Simulation summary

According to r2SCAN+rVV10, polar o-Hf0.5Zr0.5O2 co-doped on the cation sublattice with Y (6.25%) and W (3.12%) (cell and ions relaxed to zero stress, single Zr15Hf14Y2WO64 SQS cell, single-domain state, 1 along the long axis, 3 along P measured from the fluorite phase) has a clamped-ion piezoelectric constant e33 of 0.63 C/m², an internal-strain part of the piezoelectric constant e33 of -2.21 C/m² and a clamped-ion elastic constant C33 of 434 GPa. At the r2SCAN+rVV10 level, w-ZnO:Ca with Ca at 50% of cation sites (zero stress, one Zn24Ca24O48 special quasirandom structure (SQS), single-domain) shows a clamped-ion piezoelectric constant e33 of -0.29 C/m², an internal-strain part of the piezoelectric constant e33 of 2.64 C/m² and a clamped-ion elastic constant C33 of 205 GPa. According to r2SCAN+rVV10, polar orthorhombic (Pca21) ZrO2 with Sr on 6.25% of the cation sites and W on 6.25% of the cation sites (stress-free, one quasi-random Zr28Sr2W2O64 cell, single domain, axis 1 the long one and 3 along the polarization as counted from fluorite) has a clamped-ion piezoelectric constant e33 of 0.63 C/m², an internal-strain part of the piezoelectric constant e33 of -2.75 C/m² and a clamped-ion elastic constant C33 of 419 GPa. According to r2SCAN+rVV10, zinc- and germanium-codoped wurtzite GaN, with 12.5% and 12.5% of cation sites occupied, respectively (zero stress, one Ga36Zn6Ge6N48 special quasirandom structure (SQS), single-domain) has a clamped-ion piezoelectric constant e33 of -0.86 C/m², an internal-strain part of the piezoelectric constant e33 of 1.59 C/m² and a clamped-ion elastic constant C33 of 458 GPa. According to r2SCAN+rVV10, V,N-codoped polar orthorhombic HfO2 (Pca2₁) with V on 12.5% of cation sites and N on 6.25% of anion sites (cell and ions relaxed to zero stress, single Hf28V4O60N4 SQS cell, single-domain state, 1 along the long axis, 3 along P measured from the fluorite phase) has a clamped-ion piezoelectric constant e33 of 0.51 C/m², an internal-strain part of the piezoelectric constant e33 of -2.50 C/m² and a clamped-ion elastic constant C33 of 456 GPa. At the r2SCAN+rVV10 level, polar o-Hf0.5Zr0.5O2 co-doped on the cation sublattice with Y (9.38%) and V (9.38%) (cell and ions relaxed to zero stress, single Hf13Zr13Y3V3O64 SQS cell, single-domain state, 1 along the long axis, 3 along P measured from the fluorite phase) (remark: the polar phase is strongly distorted; functionals disagree widely) shows a clamped-ion piezoelectric constant e33 of 0.49 C/m² and an internal-strain part of the piezoelectric constant e33 of -2.41 C/m².